Simulation summary

tetragonal PdSO4 (P42/m); DFT-HSE06; calculated band gap Eg 3.59 eV
KNd2S3 (P63/mmc); DFT-r2SCAN (remark: 4f levels left out); calculated band gap Eg 0.00 eV
Li2SrSiTe4 (I-42m); DFT-HSE06; calculated band gap Eg 1.32 eV
LiSbO3 (R-3); DFT-HSE06; calculated band gap Eg 4.59 eV
tetragonal Bi3O2S3 (I4/mmm); G0W0 with spin-orbit coupling; calculated band gap Eg 0.60 eV
rhombohedral MgHgO2 (R-3m); an optimally tuned hybrid with spin-orbit coupling; calculated band gap Eg 3.61 eV
cubic Ga3AlP4 (P-43m); DFT-HSE06; calculated band gap Eg 2.29 eV
orthorhombic CaGe2O5; DFT-HSE06; calculated band gap Eg 4.88 eV